Q: What does DFT-HSE06 give for Ir substituting for Ga in V2GaC (space group P63/mmc) (1 in 8)?
A: The substitutional energy is 0.2 eV.

Q: What does MACE-MPA-0 (machine-learned potential) give for Ru substituting for Ir (site 1 of 3) in Ir3PtGe4 (space group Pm) (1 in 12)?
A: The substitutional energy is 0.2 eV.

Q: What does MACE-MPA-0 (machine-learned potential) give for Pb substituting for W in WB (space group C2/c) (1 in 14)?
A: The substitutional energy is 5.7 eV.

Q: What does DFT-HSE06 give for Hg substituting for Au in AuAg3 (space group I4/mmm) (1 in 8) (remark: doubtful)?
A: The substitutional energy is 0.0 eV.

Q: What does PET-OMAD-S (machine-learned potential) give for substitutional Si on the Sb site in Sr$_2$CdAsSb (space group Cmc2$_1$, No. 36) (substituted fraction x = 1/6)?
A: The substitutional energy is 1.8 eV.

Q: What does DFT-r2SCAN give for substitutional Pb on the Mo site (site 2 of 2) in zinc molybdenum oxide (Zn$_3$Mo$_2$O$_9$) (space group P2$_1$/m, No. 11) (substituted fraction x = 1/4)?
A: The substitutional energy is 9.4 eV.

Q: What does DFT-PBEsol give for substitutional Ca on the La site (6-fold site) in intermetallic La$_3$Al$_2$ (space group P4/mbm, No. 127) (substituted fraction x = 1/18)?
A: The substitutional energy is 0.2 eV.

Q: What does DFT-HSE06 give for substitutional Sn on the Sb site in barium lanthanum antimonide (BaLaSb) (space group I4/mmm, No. 139) (substituted fraction x = 1/10)?
A: The substitutional energy is 0.9 eV.